Computed values

| Compound | Symmetry | Functional | Bulk modulus B_0 [GPa] |
|---|---|---|---|
| SnZrCl6 | R-3 | DFT (PBEsol) | 17 |
| SnGePb4 | P3m1 | HSE06 hybrid DFT | 34 |